DFT results

Within PBEsol at r2SCAN's lattice, a N self-interstitial (N_i) in beta-Si3N4 (charge +1, C1 symmetry, local vibrational mode: the 2nd highest of 2, mainly a stretch of Si-N, in a phonon gap) (remark: its lab check passed, but had no case like this; the structure may be metastable in r2SCAN; may lie within the host's longitudinal optical band) is found to have an ω_harm of 800 cm-1. Within PBEsol, the band of the O-H stretch of hydrogen-bonded OH bonded to two Hf (2 modes per cell) at the reacting site before the step O-H* + HfBr4 → O-HfBr3* + HBr on hydroxylated monoclinic HfO2(-111), with 2.3 terminal OH and 2.3 bridging OH per nm² (1.3 nm² cell) (remark: such values missed their lab check in r2SCAN+rVV10) is found to have an intensity-weighted mean harmonic frequency of 2684 cm-1. Within r2SCAN+rVV10, a gain peak (mostly the antisymmetric C-H stretch of CH3 bonded to N) in the infrared difference spectrum (after less before, reacting groups only, field normal to the surface, 20 cm-1 line width) of the step O-H* + SiMe2(NMe2)2 → O-SiMe2(NMe2)* + HNMe2 on hydroxylated α-cristobalite SiO2(101) (single silanols, 4.9 OH/nm²) (1.6 nm² cell) (remark: such values missed their lab check in r2SCAN+rVV10; the product may have lower forms) is found to have a harmonic vibrational wavenumber ν̃ of 3042 cm-1. The band of the rock of CH3 bonded to Si (mixed with the antisymmetric Si-C stretch of CH3 bonded to Si; the 2nd highest in wavenumber of 3 such; 2 modes per cell) at the reacting site after the step Si-H* + SiMe3(NMe2) → Si-SiMe3* + HNMe2 on H–Si(111) (one Si–H bond per surface Si) (1.2 nm² cell) was studied in rev-vdW-DF2 (remark: the product may have lower forms), where its intensity-weighted mean harmonic frequency equals 732 cm-1. The H interstitial (H_i) in 2H-WSe2 (No. 194) (2H polytype, at the measured lattice, charge +1, D3h symmetry, local vibrational mode: the 2nd highest of 2) was studied in HSE06, where its ω_harm equals 774 cm-1. Within ωB97X-D3(BJ), gaseous GaF2 (name: gallium difluoride) is found to have a vibrational wavenumber in the harmonic approximation (mode 1 out of 3, lowest first) of 182 cm-1, a vibrational wavenumber in the harmonic approximation (mode 2 out of 3, lowest first) of 645 cm-1 and a vibrational wavenumber in the harmonic approximation (mode 3 out of 3, lowest first) of 682 cm-1. Within PBEsol, the band of the skeletal bend at Mo bonded to Cl, two O and Si (mixed with the Mo-Cl stretch of Cl bonded to Mo; one mode per cell) at the reacting site after the step Si-H* + MoO2Cl2 → Si-MoO2Cl* + HCl on (2×1)-reconstructed Si0.5Ge0.5(100) surface with each dimer atom capped by a single H (1.2 nm² cell) (remark: one random arrangement of the alloy; the product may have lower forms) is found to have a harmonic vibrational wavenumber ν̃ of 317 cm-1. Within r²SCAN, a H–vacancy defect pair (H_i–V_O) in sapphire (Al2O3) (charge -3, C1 symmetry, local vibrational mode: the 3rd highest of 3, a bend or wag of H across its bonds to Al and Al) is found to have an ω_harm of 1002 cm-1. Within RPBE at r2SCAN's lattice, a vacancy of Zn next to interstitial H in InGaZnO4 (P2/m) (Ga and Zn ordered in rows, charge -1, Cs symmetry, local vibrational mode: the 2nd highest of 3, a bend or wag of H across its bond to O) is found to have an ω_harm of 781 cm-1. Within r²SCAN, a H–C defect pair (H_i–C_i) in 4H-SiC (4H polytype, charge +1, Cs symmetry, local vibrational mode: the 2nd highest of 6, mainly a stretch of C-C) is found to have an ω_harm of 1560 cm-1, a harmonic vibrational frequency of the deuterated defect (H → D) of 1551 cm-1, an ω_harm (¹²C → ¹³C at the defect's C) of 1539 cm-1 and an ω_harm (¹²C → ¹³C at one C 1.34 Å from defect C) of 1528 cm-1.